Computed values

| compound | symmetry | case | functional | remark | result | expt. |
|---|---|---|---|---|---|---|
| ordered Ga₀.₅Al₀.₅As₀.₅Sb₀.₅ | R3m, rhombohedral | at 2 GPa | PET-MAD-S 1.6 (machine-learned potential) | - | lowest zone-centre optic mode frequency (negative when imaginary) 57.30 cm^-1 | - |
| RhAl₃ | Pm-3m, cubic | uniaxial [111] strain of -2% | PET-OMat-S (machine-learned potential) | - | lowest zone-centre optic mode frequency (negative when imaginary) 116.9 cm^-1 | - |
| Rb₄GaVF₁₂ | P-3m1, trigonal | uniaxial [0001] strain of +3% | GGA-PBEsol | - | lowest zone-centre optic mode frequency (negative when imaginary) 27.77 cm^-1; mean electronic dielectric constant ε_∞ 2.217 | - |
| SrHfSb₂Te₂ | P4mm, tetragonal | biaxial ε_∥ = -2.25%, (100) plane | PET-OMAD-S+D3(BJ) (machine-learned potential) | - | lowest zone-centre optic mode frequency (negative when imaginary) 59.53 cm^-1 | - |
| ordered In₀.₅Ga₀.₅As₀.₅Sb₀.₅ | P3m1, trigonal | - | GGA-PBEsol | - | lowest zone-centre optic mode frequency (negative when imaginary) 37.94 cm^-1 | - |
| HfSi | Cmmm, orthorhombic | - | LDA | - | lowest zone-centre optic mode frequency (negative when imaginary) 95.53 cm^-1 | - |
| ScGa2AlN4 | P3m1 | - | PET-OMAD-S (machine-learned potential) | - | lowest zone-centre optic mode frequency (negative when imaginary) 90.17 cm^-1 | - |
| W₂ReO₉ | P4/mmm, tetragonal | - | PET-OMat-S (machine-learned potential) | - | lowest zone-centre optic mode frequency (negative when imaginary) 49.24 cm^-1 | - |
| ordered Hg₀.₅Zn₀.₅S | P3m1, trigonal | biaxial ε_∥ = +1%, (10-10) plane | Stillinger-Weber (force field) | - | lowest zone-centre optic mode frequency (negative when imaginary) 68.73 cm^-1 | - |
| Fe₂Co₃Pt₃ | P-4m2, tetragonal | - | SevenNet-0 (machine-learned potential) | - | lowest zone-centre optic mode frequency (negative when imaginary) 53.05 cm^-1 | - |
| Sc₃InAl₂N₆ | C2, monoclinic | - | PET-OMat-S (machine-learned potential) | - | lowest zone-centre optic mode frequency (negative when imaginary) 153.1 cm^-1 | - |
| InGa₄AlAs₆ | R3, rhombohedral | - | PET-OMat-S+D3(BJ) (machine-learned potential) | - | lowest zone-centre optic mode frequency (negative when imaginary) 47.89 cm^-1 | - |
| InGaCuO₄ | R3m, rhombohedral | - | GGA-PBE | - | lowest zone-centre optic mode frequency (negative when imaginary) 90.02 cm^-1 | - |
| WSiC₂ | P3m1, trigonal | +2.25% (0001) biaxial strain, out-of-plane dimension fixed | GGA-PBEsol | - | lowest zone-centre optic mode frequency (negative when imaginary) 152.6 cm^-1 | - |
| Li₂HfWO₆ | R3, rhombohedral | - | SevenNet-0 (machine-learned potential) | - | lowest zone-centre optic mode frequency (negative when imaginary) 130.2 cm^-1 | - |
| TiSiO4 | Cmmm | - | GGA-PBE | doubtful | lowest zone-centre optic mode frequency (negative when imaginary) 25.85 cm^-1; mean electronic dielectric constant ε_∞ 5.748; n_∞ (orientational average) 2.398 | - |
| Pt2Cu3 | P-3m1 | - | r²SCAN | - | lowest zone-centre optic mode frequency (negative when imaginary) 95.91 cm^-1 | - |
| Li₂NiIn | F-43m, cubic | at the lattice parameters of Li₂PdIn | MACE-MPA-0 (machine-learned potential) | - | lowest zone-centre optic mode frequency (negative when imaginary) 111.6 cm^-1 | - |
| TaW2CN2 | P-6m2 | - | GGA-PBEsol | - | lowest zone-centre optic mode frequency (negative when imaginary) 122.7 cm^-1 | - |
| ZnSiN₂ | R-3m, rhombohedral | biaxial ε_∥ = -3%, (0001) plane | GGA-PBE | - | lowest zone-centre optic mode frequency (negative when imaginary) 86.23 cm^-1; mean electronic dielectric constant ε_∞ 6.729; n_∞ (orientational average) 2.594; optical birefringence (extraordinary minus ordinary) 0.288 | ZnSiN2 (Pna21): refractive index 2.205 (film, at 676.4 nm, along c, TE max guided mode, assumed to be n_z) |
| InPS₄ | I-4, tetragonal | biaxial ε_∥ = -1.5%, (100) plane | r²SCAN | - | lowest zone-centre optic mode frequency (negative when imaginary) 83.94 cm^-1; mean electronic dielectric constant ε_∞ 5.213; n_∞ (orientational average) 2.283 | unstrained InPS4 (I-4): refractive index 2.4253 (at 508.6 nm, in the basal plane) |
| cubic Mg₂Sn | - | - | r²SCAN | - | lowest zone-centre optic mode frequency (negative when imaginary) 194.3 cm^-1 | - |
| hcp La | - | - | r²SCAN | - | lowest zone-centre optic mode frequency (negative when imaginary) 31.86 cm^-1 | - |
| NaCl-type NaBr | - | +4.5% (001) biaxial strain, out-of-plane dimension fixed | GGA-PBEsol | - | lowest zone-centre optic mode frequency (negative when imaginary) 88.17 cm^-1 | - |
| Sr₂ZrSnO₆ | I4/m, tetragonal | - | rigid-ion Morse (force field) | - | lowest zone-centre optic mode frequency (negative when imaginary) -45.39 cm^-1 | - |
| ordered Al₀.₅Ga₀.₅BN₂ | Amm2, orthorhombic | uniaxial [001] strain of +2% | GGA-PBEsol | - | lowest zone-centre optic mode frequency (negative when imaginary) 192.1 cm^-1; mean electronic dielectric constant ε_∞ 5.221; n_∞ (orientational average) 2.285 | - |
| HfTiS2Se2 | C2 | on the lattice of HfSnS2Se2 | GGA-PBEsol | - | lowest zone-centre optic mode frequency (negative when imaginary) 42.40 cm^-1; mean electronic dielectric constant ε_∞ 6.561; n_∞ (orientational average) 2.562 | - |
| Zn2SSe | P3m1 | - | LDA | - | lowest zone-centre optic mode frequency (negative when imaginary) 59.95 cm^-1 | - |
| Fe₃Co₅ | Pmm2, orthorhombic | - | EAM (force field) | - | lowest zone-centre optic mode frequency (negative when imaginary) 101.9 cm^-1 | - |
| ZrIr₄Hg | F-43m, cubic | - | PET-OMat-S (machine-learned potential) | - | lowest zone-centre optic mode frequency (negative when imaginary) -72.46 cm^-1 | - |
| MgMnF₄ | Cmmm, orthorhombic | - | PET-OMat-S (machine-learned potential) | - | lowest zone-centre optic mode frequency (negative when imaginary) 40.79 cm^-1 | - |
| ε-CoSi | - | - | GFN1-xTB (tight binding) | - | lowest zone-centre optic mode frequency (negative when imaginary) 164.9 cm^-1 | - |